Calculated properties

Al5AsSb4 (R3m), (11-20) surface, 8.6 Å film | GGA-PBE (remark: doubtful: it includes the strain energy of another functional's geometry) | surface formation energy: 0.53 J/m2
wurtzite GaP (P6_3mc), neutral H_i center, Ga-rich case, periodic cell with 36 atoms | optB88-vdW (remark: doubtful: it includes the strain energy of another functional's geometry) | energy of formation: 2.17 eV
HfSn4S10 (C2/m), sheet, 2 layers | PBE+D3(BJ) (remark: doubtful: the k-mesh, or the interpolation on it, may be too coarse) | electron effective mass m*: 0.81 m₀
SbAsO4 (P2_1/m), 2D sheet, 1L | HSE06@PBE | valence band maximum below the vacuum level: 7.53 eV
Hf2Ta2NbC5 (C2/m), B substituting for C (next to 1 Hf, 2 Nb and 3 Ta), 1 in 15 | rev-vdW-DF2 | density of states N(E) averaged over approximately EF ± 0.4 eV: 0.286 states/eV per atom
barium telluride (BaTe), (110) slab, around 10 angstroms thick, outermost barium swapped out for lead | HSE06@PBE | calculated band gap: 1.25 eV
Pt-Ga compound Pt2Ga3 (P-3m1) | GGA-PBE (remark: doubtful: it includes the strain energy of another functional's geometry) | formation enthalpy: -0.59 eV/atom
ordered PtS0.5Se0.5Te(11-20) surface (P3m1), 7.8 Å thick film | GGA-PBEsol | calculated band gap: 0.00 eV
BiInSe3 (R3m) | PBE+D3(BJ) | mean atomic volume: 26.5 Å³ per atom
LaYAl2O6 (R32) | r²SCAN | electron effective mass m*: 1.78 m₀
lead tin selenide (Pb4SnSe5) (R-3m), (11-20) slab, 8.6 Å thick film | PBEsol0 | electron affinity (EA): 3.26 eV
Hf2CN(11-20) surface (R-3m), 4.8 Å thick film | GGA-PBEsol | density of states N(E) averaged over approximately EF ± 0.2 eV: 0.467 states/eV per atom
In3NPAs (P3m1) | GGA-PBEsol | mean atomic volume: 22.7 Å³ per atom
barium boride (BaB6) (Pm-3m) | r²SCAN | lattice parameter along the a axis: 4.268 Å; vs experiment: a = 4.262 Å (cubic)
NiAl2 (P-3m1), neutral Al vacancy, 27-atom cell | LDA | density of states N(E) averaged over approximately EF ± 0.4 eV: 0.463 states/eV per atom
In3Ga2P3As2 (Imm2), (010) surface, 8.2 Å film | GGA-PBEsol | surface formation energy: 0.66 J/m2
β-AgAlO2(010) surface, 10.3 Å thick film | GGA-PBEsol | valence band maximum below the vacuum level: 6.01 eV
K-Cd compound KCd13 (Fm-3c), Mg_Cd center (12-fold site), 1/26 substitution | PET-OMat-S (machine-learned potential) | substitutional energy: -0.42 eV
CdCuGeO4 (Pmc2_1) | GGA-PBEsol | net magnetization: 0.14 μB per atom
4H-SiC (P63mc), B substituting for Si (site 1 of 2), 6.25% B | GGA-PBEsol | lattice parameter along the a axis: 3.057 Å | c lattice constant: 10.00 Å | mean distance between the dopant and its 4 nearest neighbours: 1.755 Å | volumetric strain based on volume per atom: -2.036 %
ordered Na0.5Li0.5H (P4/mmm) | GGA-PBEsol | polycrystalline shear modulus in the Voigt-Reuss-Hill approximation: 27.71 GPa | E_Hill: 63.53 GPa | E_mix (ref. LiH and NaH, both Fm-3m): 60.97 meV/atom
ordered Ge0.5Si0.5O2(001) surface (P2_1/c), 7.1 Å thick film | PBEsol+D3 | calculated band gap: 2.93 eV
TiSiN2O(010) surface (Cc), 5.8 Å thick film | PW91 (remark: doubtful: it includes the strain energy of another functional's geometry) | surface formation energy: 1.60 J/m2
zirconium titanium nitride (Zr2TiN3) (P-3m1), (10-10) slab, 10.9 Å thick film | LDA | calculated band gap: 0.00 eV